## lead metatantalate (space group No. 83)
HSE06 results
calculated minimum direct band gap: 4.44 eV
calculated energy gap including spin-orbit interaction: 4.10 eV
D_calc: 8.79 g/cm3
energy above the convex hull of competing phases: 21 meV/atom